r2SCAN+rVV10 predicts that the reaction O-Co(C5H5)* + H2 → O-CoH* + CpH (co-reactant's ligand exchange; following O-H* + CoCp2 → O-Co(C5H5)* + CpH; the grafted Co is bonded to one O and one OH of the surface) on OH-terminated α-cristobalite SiO2(101), 4.9 single SiOH/nm² (periodic surface cell, 1.63 nm²) (remark: not checked against measurements; its electronic state is in doubt; the reference surface isn't in its lowest form) has an adsorption energy before reaction (negative if bound) of -0.42 eV, a reaction energy (from the separated reactants to the separated products) of 1.28 eV and a reaction energy (from the separated reactants to the adsorbed products, before desorption) of 0.14 eV.